Calculated properties

hybrid DFT (HSE06) gives rock-salt TaC (Fm-3m) (-1.5% uniaxial strain along [111]) a DOS near EF (about ±0.2 eV) of 0.256 states/eV per atom, an avg. Fermi velocity vF of 11.64 10⁵ m/s, an energy difference ΔE with respect to the unstrained lattice of 3.944 meV atom⁻¹ and a uniaxial tensile stress (negative in compression) of -7.768 GPa.

TM gives bismuth oxytelluride (I4/mmm) (+1.6% biaxial strain in the (001) plane, other dimensions held) a DOS near EF (about ±0.2 eV) of 0.054 states/eV per atom, an energy difference ΔE with respect to the unstrained lattice of 5.948 meV atom⁻¹ and an average in-plane normal stress (+ tensile, − compressive) of 3.259 GPa.

hybrid DFT (HSE06) predicts that Pd3AgCu2 (P-3m1) has a DOS near EF (about ±0.2 eV) of 0.329 states/eV per atom.

hybrid DFT (HSE06) predicts that TiNbGaAl (Pmmm) has a DOS near EF (about ±0.2 eV) of 0.397 states/eV per atom and an avg. Fermi velocity vF of 6.471 10⁵ m/s.

hybrid DFT (HSE06) gives RhCu (P4/nmm) (remark: doubtful: the k-mesh, or the interpolation on it, may be too coarse) a DOS near EF (about ±0.2 eV) of 0.469 states/eV per atom and an avg. Fermi velocity vF of 5.834 10⁵ m/s.

DFT (PBEsol) predicts that Hf4In2CO (P-3m1) (on the lattice of Ti4In2CO) has a DOS near EF (about ±0.2 eV) of 0.410 states/eV per atom.

LAK predicts that La3GaO (P4/mmm) has a DOS near EF (about ±0.2 eV) of 0.950 states/eV per atom.

WC gives Sc2SbSe (R-3m) a DOS near EF (about ±0.2 eV) of 0.482 states/eV per atom and an avg. Fermi velocity vF of 4.836 10⁵ m/s.

mBEEF predicts that W (Pm-3n) (+1.5% biaxial strain in the (001) plane, other dimensions held) has a DOS near EF (about ±0.2 eV) of 0.302 states/eV per atom, an energy difference ΔE with respect to the unstrained lattice of 16.71 meV atom⁻¹ and an average in-plane normal stress (+ tensile, − compressive) of 11.29 GPa.

DFT (r2SCAN) predicts that CaCuSb (P6_3/mmc) has a DOS near EF (about ±0.2 eV) of 0.122 states/eV per atom.

r²SCAN+SOC predicts that BaSrPtCl (P2_1/m) has a DOS near EF (about ±0.2 eV) of 0.404 states/eV per atom.

PBEsol+SOC gives BaCaGa (I4mm) a DOS near EF (about ±0.2 eV) of 0.771 states/eV per atom and an avg. Fermi velocity vF of 3.939 10⁵ m/s.